transition-state theory on HSE06-D3(BJ)//r2SCAN+rVV10 predicts that the reaction [C6H6N]H* + Ru(EtCp)2 → [C6H6N]Ru(EtCp)* + EtCpH (Ru(EtCp)2 = bis(ethylcyclopentadienyl)ruthenium) at a full inhibitor layer of aniline (bound by aniline → aniline*; 3.3 per nm²), less one molecule per cell, on a-HfO2 surface covered with fluorine at 6.7 atoms/nm² (1.19 nm² cell, gas at 10 Pa) (remark: not checked against measurements; an unconfirmed saddle; one patch of a glass that a learned potential made; other bonds change too; the slab has a lower form; with estimated vibrations) has an activation energy for reaction out of the adsorbed state from the Arrhenius equation at 250 °C of 3.36 eV, a log10 of the surface reaction rate constant relative to the adsorbed state, k in s⁻¹, T = 250 °C of -19.0, a log10 of the reverse rate constant in s⁻¹ at 250 °C of 4.3 and a log10 of the probability of reaction per gas-surface collision at 250 °C of -26.5.